First-principles data

[r2SCAN meta-GGA] (0001)-oriented intermetallic YZr₃ surface [P6₃/mmc], slab thickness = 7.8 Å: average nearest-neighbor distance = 3.122 Å, slab thickness d between the centres of the outermost atoms = 5.365 Å, minimum distance between any two atoms = 3.047 Å
[r2SCAN meta-GGA] (110)-oriented Sr₂SbBr surface [I4₁/amd], slab thickness = 9.2 Å: surface energy per unit area = 0.64 J/m²
[PET-OMat-S+D3(BJ) (machine-learned potential)] InBiS (indium bismuth sulfide) [C2/m] (remark: without LO-TO splitting): highest optical phonon frequency at Γ = 252 cm^-1
[r2SCAN meta-GGA] FeIr2Pd [R3m], (11-20) surface, 6.7 Å film: surface energy per unit area = 2.31 J/m²
[vdW-DF-C09] RuPt5 [P4/mmm], (110) surface, 7.7 Å film: average DOS within approximately ±0.2 eV of the Fermi level = 1.412 states/eV per atom
[v2-sregTM] ordered TiMoS₃.₅Te₀.₅ [P3m1], neutral molybdenum-on-titanium antisite (Mo_Ti) (6-fold site), 36-site supercell (remark: doubtful): total spin moment per cell = 2.821 Bohr magnetons
[HISS+SOC] BaCaHgBi2 [Cmc21], (110) surface, 9.4 Å film: calculated E_gap = 0.77 eV
[MACE-MPA-0 (machine-learned potential)] intermetallic MgLaPt [P4/nmm]: wavenumber of the lowest-lying optical phonon at the Brillouin zone centre (negative if imaginary) = 55.43 cm^-1
[HISS] (010)-oriented ordered LaP₀.₂As₀.₈ surface [Immm], slab thickness = 6.1 Å: calculated E_gap = 0.59 eV
[HSE06 hybrid DFT] HgZn₅Se₆ (mercury zinc selenide) [P1], neutral mercury-on-zinc antisite (Hg_Zn) (site 1 of 5), pure-element reservoirs, 24-atom supercell (remark: doubtful: it includes the strain energy of another functional's geometry): E_form = 1.29 eV
[r2SCAN meta-GGA] ZrRh8Sb2 [Immm], (001) surface, 18.2 Å film: surface energy per unit area = 1.79 J/m²
[r2SCAN meta-GGA] Nb₅MoSi₂ (niobium molybdenum silicide) [P4̄m2]: average DOS within approximately ±0.4 eV of the Fermi level = 0.878 states/eV per atom
[DFT-LDA] intermetallic Y₂CuGa, (110) slab, ca. 7 Å thick, outermost gallium exchanged for gold: work function = 3.59 eV
[r2SCAN meta-GGA] BaLa₂Te₄ (barium lanthanum telluride) [Cmcm], arsenic-for-tellurium substitution (As_Te) (next to 2 Ba and 2 La), substitution level 1/16: substitution energy E_sub = 2.04 eV
[r2SCAN meta-GGA] epsilon-iron monosilicide [P2₁3], indium-for-iron substitution (In_Fe), substitution level 1/16 (remark: doubtful: the moment doesn't fit the electron count, so bands are partly filled on this k-mesh): total spin moment per cell = 11.45 Bohr magnetons, maximum local spin moment = 1.568 Bohr magnetons
[HISS] (101̄0)-oriented intermetallic K₂NaBi surface [P6₃/mmc], slab thickness = 14.8 Å: work function = 2.60 eV
[HSE06 hybrid DFT] Mn3Ni [P63/mmc]: average DOS within approximately ±0.2 eV of the Fermi level = 0.347 states/eV per atom
[GGA-PBEsol] Sc₆In₂N (scandium indium nitride) [Fm3̄m], neutral indium interstitial (Inᵢ), pure-element reservoirs, 36-atom supercell: E_form = 3.14 eV
[GGA-PBEsol] CaRuCoSi2 [I-4m2], Pt substituting for Co, 1 in 5: substitution energy E_sub = -1.22 eV
[DFT-LDA] chalcopyrite AIS [I4̄2d], tantalum-for-silver substitution (Ta_Ag), substitution level 1/10 (remark: doubtful): total spin moment per cell = 0.296 Bohr magnetons, maximum local spin moment = 0.179 Bohr magnetons
[WC] intermetallic CaAuZn₃ [I4mm]: average DOS within approximately ±0.2 eV of the Fermi level = 0.453 states/eV per atom
[PET-OMat-S (machine-learned potential)] RbScHgBr₆ (rubidium scandium mercury bromide) [P312], neutral missing bromine atom (V_Br), pure-element reservoirs, 27-atom supercell: E_form = 1.86 eV
[r2SCAN meta-GGA] intermetallic Ta₆Mo₅Co [Immm]: Debye temperature ΘD from the average sound velocity = 357.2 K
[vdW-DF3-opt1] Nb (niobium metal) [P6₃/mmc], (101̄0)-oriented surface, slab thickness = 9.4 Å (remark: doubtful: it includes the strain energy of another functional's geometry): surface energy per unit area = 2.33 J/m²; vs experiment: Nb (Im-3m): mean surface energy 2.1 J/m² (high temperature, near melting point)